First-principles data

compound; space group; case; functional; remark; result
In4SSeTe4; Cm; -; r2SCAN+D3(BJ); -; formation enthalpy -0.46 eV/atom
Fe3As (iron arsenide); #223; Si_As center, 1-in-8 replacement; DFT (PBEsol); -; "N(E) within ~0.4 eV of E_F 0.687 states/eV per atom; spin polarisation near the Fermi level -28.38 %; maximum local spin moment 2.285 μB"
Fe13Co3; P4/mmm; -; HSE06 hybrid DFT; -; theoretical bandgap energy 0.00 eV
ZrCuSiP; P4/nmm; Co substituting for Cu, 1 in 8; r2SCAN meta-GGA; doubtful; N(E) within ~0.4 eV of E_F 0.265 states/eV per atom